First-principles data

Calculations on an isolated system of one neutral scandium atom and one neutral copper atom (lowest state found, impact parameter b = 0, vs. Ecm) with scalar-relativistic LDA (remark: not checked against measurements) yield a distance of closest approach (at 1000 eV) of 0.513 Å and a distance of closest approach (at 3000 eV) of 0.3483 Å.